Simulation summary

Calculations on R3m MoS2(0001) on P4/nmm CaHCl(001) with r²SCAN+rVV10 with HSE06 band edges yield a valence band offset of MoS2 with respect to CaHCl of 1.44 eV and a conduction band offset of MoS2 with respect to CaHCl of -2.07 eV.